decomposition of chemisorbed or physisorbed CH2N to surface-bound HCN and H on Si/Ti-terminated Ti5Si3(0001) by r2SCAN+rVV10//rev-vdW-DF2 (remark: the same calculation in rev-vdW-DF2 missed its lab check; run without spin, with rev-vdW-DF2's change with spin added; the program warned about an electronic state) => activation barrier from the adsorbed reactant 0.48 eV
dissociation of adsorbed SiBrI2 into adsorbed SiBrI and I on Mo/Si-terminated tetragonal MoSi2(110) by optB88-vdW//rev-vdW-DF2 (remark: the same calculation in rev-vdW-DF2 missed its lab check; further bonds break past the saddle) => activation barrier from the adsorbed reactant 0.10 eV
reaction ScCp3* → ScCp2* + (Cp)* on Al/Sc-terminated Al3Sc(111) precovered with 6.9 H per nm², in-plane cell area 2.03 nm² by RPBE//rev-vdW-DF2 (remark: the surface itself rearranges; the search may have missed a lower arrangement of the layer; only an estimate, as no saddle converged) => activation barrier from the adsorbed reactant 0.66 eV
dissociation step *CNH2 → *NH2 + *C on the (110) facet of CoSi2 terminated by both Co and Si by rev-vdW-DF2 (remark: this method missed its lab check) => activation barrier from the adsorbed reactant 1.49 eV
decomposition of surface-bound Ti(CH3)Cl3 to surface-bound TiCl3 and CH3 on aluminum-terminated Al3Ti(110) by rev-vdW-DF2 (remark: this method missed its lab check; the program warned about an electronic state) => activation barrier from the adsorbed reactant 0.63 eV, energy of the transition state relative to the gas-phase reactant -1.61 eV
HCHO* → HCO* + H* on Ru(0001) precovered with 5.9 CH3/nm², in-plane cell area 1.02 nm² by RPBE//rev-vdW-DF2 => activation barrier from the adsorbed reactant 0.06 eV, energy of the transition state less that on the clean surface, both relative to the gas 0.25 eV
reaction Rh(CH2CHCHCH2)(Cp)* → Rh(CH2CHCHCH)(Cp)* + H* on Rh(111) precovered with 10.2 O per nm², in-plane cell area 1.57 nm² by rev-vdW-DF2 (remark: this method missed its lab check on clean surfaces' barriers; an adsorbate's ring lies on the surface, and has nearly left its metal) => activation barrier from the adsorbed reactant 1.46 eV
reaction MoHCp(CO)3* → MoH(cyclo[CCHCHCHCH])(CO)3* + H* on Mo(110) precovered with 11.4 H per nm², in-plane cell area 1.75 nm² by rev-vdW-DF2 (remark: this method missed its lab check on clean surfaces' barriers; it may split as it lands; the barrier may be far too high, as the path may not begin at the reactant's lowest pose) => activation barrier from the adsorbed reactant 1.89 eV
reaction Al(N(CH3)2)2(CH3O)* → Al(N(CH3)2)2* + CH3O* on Al-terminated D023-ZrAl3(110) by r2SCAN+rVV10//rev-vdW-DF2 (remark: the same calculation in rev-vdW-DF2 missed its lab check) => activation barrier from the adsorbed reactant 0.86 eV, energy of the transition state relative to the gas-phase reactant -2.80 eV
reaction NiCp2* → Ni(Cp)* + (Cp)* on Ni/Si-terminated NiSi(111) precovered with 3.9 I per nm², in-plane cell area 1.54 nm² by optB88-vdW//rev-vdW-DF2 (remark: the same calculation in rev-vdW-DF2 missed its lab check on clean surfaces' barriers; the layer rearranges into a higher form than its reference, and a lower one may exist; DFT didn't follow the whole path) => activation barrier from the adsorbed reactant 1.17 eV
AlH2(acac)* → AlH2* + acac* on Ir(111), acac: acetylacetonate by r2SCAN+rVV10//rev-vdW-DF2 (remark: the same calculation in rev-vdW-DF2 missed its lab check; a bond is so stretched that an adsorbate may be little more than its pieces; the barrier may be far too high, as the path may not begin at the reactant's lowest pose) => activation barrier from the adsorbed reactant 2.39 eV
the reaction Sc(N(CH3)2)2* → Sc(CH3NCH2)(N(CH3)2)* + H* on Sc/Si-terminated ScSi(010) (axes c < a < b) by RPBE//rev-vdW-DF2 (remark: the barrier may be too low, as DFT didn't follow the whole path) => activation barrier from the adsorbed reactant 0.64 eV